Calculated properties

Formula & Case & Functional & Remark & ¹⁷O quadrupole coupling constant (C_Q) [MHz] & Quadrupole asymmetry parameter η \\
\hline
low-density a-InGaZnO$_{4}$ (ρ = 5.24 g/cm³) & O atom (neighbours Zn at 1.88 Å (which has 4 O), Zn at 1.93 Å (4 O), In at 2.01 Å (5 O); 2.99 Å from the defect) at an O vacancy holding one H (charge +1; as H on metal; the missing O was bonded to 2 In and 2 Zn; nearest metals In at 2.2 Å, Zn at 2.3 Å, Zn at 3.2 Å, In at 3.3 Å and Ga at 3.5 Å) & HSE06 on r2SCAN geometries & such values missed their lab check; a learned potential made the glass; includes a lasting rearrangement of the glass & 5.77 & 0.45 \\